Calculated properties

crystal & functional & shortest interatomic distance to W at the top of the lowest hopping barrier [angstrom] & height h at the TS of the most favorable hop, above the top atom of the clean surface [angstrom] & atoms-in-molecules (AIM) charge at the saddle point of the minimum-barrier hop [e] & absolute value of the Hirshfeld-projected spin moment on the adatom, easiest-hop TS [Bohr magnetons] \\
\hline
Ti/W(110) (single adatom) & r2SCAN+rVV10 & 2.52 & 2.05 & 0.83 & 1.30 \\